Calculated properties

Task: estimate the r2SCAN meta-GGA result for PbCu2SiTe4 (I222).
Answer: median energy of the optical transitions 2.826 eV

Task: estimate the HSE12s result for intermetallic Ir2NiCu2Al5 (Cm) ((010) in-plane biaxial strain of +3%).
Answer: computed band gap 0.0 eV

Q: What does HSE06+D3 give for C2H18CdN2O12S2 (P-1) (-0.8% biaxial strain in the (001) plane)?
A: The longest distance from O to its first shell of neighbours is 1.479 Å.

Q: What does HSE06 hybrid DFT give for intermetallic CaCu2Al (R-3m)?
A: The elastic Debye temperature is 344.9 K.

Task: estimate the DFT (PBEsol) result for the lanthanum iridium cobalt oxide LaIrCoO6 (P312) (at 2 GPa).
Answer: magnetic moment 0.3 μB per atom

Task: estimate the r2SCAN meta-GGA result for the manganese molybdenum nitride Mn2MoN (R3m) ((11-20) in-plane biaxial strain of +1%).
Answer: density of states within about 0.2 eV of the Fermi level 0.774 states/eV per atom, mean Fermi velocity 2.661 10⁵ m/s, spin polarisation near the Fermi level -10.48 % and largest spin moment on one atom 2.794 μB

Task: estimate the sX-LDA result for the barium silver gold oxide Ba4AgAuO6 (Cmcm) (at 20 GPa).
Answer: computed smallest direct gap 2.765 eV

Task: estimate the DFT (PBEsol) result for ordered HgS0.25Te0.75 (P-43m) ((001) in-plane biaxial strain of -1.5%).
Answer: volume 32 Å³ per atom

Task: estimate the MS-PBEl result for Si2C3 (Imma) (remark: doubtful: it includes the strain energy of another functional's geometry).
Answer: formation energy 0.5 eV per atom

Task: estimate the r2SCAN meta-GGA result for Na2NiO2 (Immm).
Answer: longest distance from Na to its first shell of neighbours 2.308 Å

Task: estimate the PET-OMAD-S (machine-learned potential) result for ordered Zr0.75Ti0.25Se (Fdd2) ((100) in-plane biaxial strain of -2.4%).
Answer: energy relative to the unstrained cell 15.45 meV/atom and mean in-plane stress, positive in tension -5.515 GPa

Task: estimate the DFT (PBEsol) result for Cu3PTe4 (P-43m).
Answer: volume 25 Å³ per atom

Task: estimate the LAK result for intermetallic CrRu3 (Pm-3m) (uniaxial strain ∥ [001]: +1.6%).
Answer: volume 14 Å³ per atom

Q: What does MACE-MPA-0 (machine-learned potential) give for zincblende Si0.5Ge0.5 (F-43m)?
A: The volume is 22 Å³ per atom.

Task: estimate the v2-sregTM result for Fe2TlS3 (Cmcm).
Answer: density of states within about 0.4 eV of the Fermi level 0.592 states/eV per atom

Task: estimate the PET-OMat-S (machine-learned potential) result for Hf8Ru3Pt (P4/mmm) (remark: without LO-TO splitting).
Answer: highest zone-center phonon 177 cm⁻¹